Calculated properties

* TaVC2 (space group R-3m), (10-10) surface, 3.5 Å film: DFT-PBEsol calculated VBM–CBM gap 0.00 eV
* (001) Pt2Mo-type Ni₂V surface (space group Immm), film thickness 15.0 Å: DFT (r2SCAN) (remark: doubtful: it includes the strain energy of another functional's geometry) γ_surf 2.97 J m⁻²
* 4H-ZnS, In atom occupying a Zn lattice site (InZn) (site 2 of 2), x_In = 25%: hybrid DFT (HSE06) (remark: doubtful) total spin moment ms of the cell 0.250 μ_B, maximum local spin moment 0.052 μ_B
* VF2 (space group P42/mnm), (001) surface, 6.6 Å film: DFT-PBE maximum local spin moment 2.641 μ_B
* (111) Th₃Na surface (space group Pm3̄m), film thickness 11.4 Å: DFT-PBEsol γ_surf 0.93 J m⁻²
* TiVSi4 (space group Amm2): BLYP DOS within ~0.2 eV of EF 0.514 states/eV per atom
* Mo₂SSe₃ (space group C2/m), two-dimensional (2D) nanosheet, number of layers: 2: PBE+D3(BJ) average nearest-neighbor distance 2.464 Å, thickness between the outermost atoms 9.651 Å, mean layer spacing 6.289 Å
* NbCo3 (space group P63/mmc), (0001) surface, 4.1 Å film: DFT-PBE average nearest-neighbor distance 2.445 Å, film thickness measured between the outermost atomic centers 1.987 Å, smallest interatomic separation 2.445 Å
* ZrO2 (space group P42/nmc), Y substituting for Zr, 1 in 8: DFT-PBEsol (remark: doubtful: the moment doesn't fit the electron count, so bands are partly filled on this k-mesh) calculated maximum gap around the Fermi energy 4.054 eV, calculated HOMO-LUMO gap 0.000 eV; vs measured: undoped ZrO2 (tetragonal, P42/nmc): band gap = 5.8 eV
* TiHfGe₂Si₂ (space group C2): DFT-PBE DOS within ~0.2 eV of EF 0.340 states/eV per atom
* PtSnSe₄ (space group P2/m): WC (remark: doubtful) DOS within ~0.2 eV of EF 0.093 states/eV per atom
* SnZrS₄ (space group P2/m): MACE-MPA-0+D3(BJ) (machine-learned potential) modulus of rigidity (Hill average) 24.42 GPa, VRH Young's modulus 62.49 GPa, Poisson's ratio (Hill) 0.279
* ZnMgGe₂O₆ (space group C2/c): PBE+D3 electron band mass 0.30 m0
* zinc-blende GaP (space group F-43m), (110) surface, 15.6 Å film: DFT-PBE γ_surf 0.75 J m⁻²; vs measured: surface energy = 1.9 J/m² (zinc-blende, (110) face)
* Pd₆GeSi₂ (space group P3), neutral missing Si atom (VSi) (site 1 of 2), 27-atom simulation cell, with respect to the elemental phases: DFT-PBE E_f 2.62 eV
* Si₂Ge₅C (space group P3m1), neutral missing C atom (VC), 32-site supercell: DFT-PBEsol average outward movement of the atoms coordinating the defect site -1.121 Å, maximum displacement of a host atom from its unrelaxed position 1.121 Å
* FeMnSSe (space group Pmm2), two-dimensional (2D) nanosheet, 1L: vdW-DF-cx (remark: doubtful) DOS within ~0.2 eV of EF 0.989 states/eV per atom, spin polarisation in the vicinity of the Fermi level -57.06 %, maximum local spin moment 1.252 μ_B
* Al₂SbAs (space group P4̄m2), neutral missing As atom (VAs), 32-atom simulation cell, with respect to the elemental phases: SevenNet-0+D3(BJ) (machine-learned potential) E_f 2.67 eV
* PtSnSSe₃ (space group Pm): r2SCAN+rVV10 calculated VBM–CBM gap 0.16 eV
* Cd3SeTe2 (space group I-4m2), (100) surface, 6.7 Å film: PBE+D3(BJ) E_vac − E_CBM 3.87 eV
* (100) AlGa₂Sb₃ surface (space group Imm2), film thickness 6.5 Å: TPSS (remark: doubtful: it includes the strain energy of another functional's geometry) γ_surf 0.51 J m⁻²
* TaNbN2 (space group Pmm2), neutral Nb-on-Ta antisite (site 2 of 2), 24-atom cell: DFT-PBEsol DOS within ~0.4 eV of EF 0.099 states/eV per atom
* (001) EuS surface (space group Fm3̄m), film thickness 11.4 Å: DFT-PBE net spin moment 3.50 μ_B/atom
* PtHg2 (space group P4/mmm), Ag substituting for Pt, 1 in 8: DFT (r2SCAN) substitution energy E_sub 0.64 eV